Computed values

At the DD-PBE0 on HSE06 geometries level, the point defect V_N in α-gallium mononitride (charge 0, spin 1/2, about Cs symmetry, nucleus: Ga with 4 N at 1.94 to 1.95 Å, 5.57 Å from the atom with the most spin, mean of 4 alike) (remark: the isotropic part lacks core polarization) shows a gallium-69 contact hyperfine constant of 52.2 MHz and a ⁶⁹Ga anisotropic hyperfine parameter b (A∥ = a + 2b) of 2.00 MHz.